| formula | symmetry | functional | bulk modulus [GPa] |
|---|---|---|---|
| HfTi₃Sn₈ | No. 89 | PET-OMat-S (machine-learned potential) | 59 |
| CaMgH2N2 | Pnnm | PET-OMat-S (machine-learned potential) | 88 |
| OsP4 | C2221 | PBEsol | 175 |
| CdAu₂Al | No. 123 | PBEsol | 122 |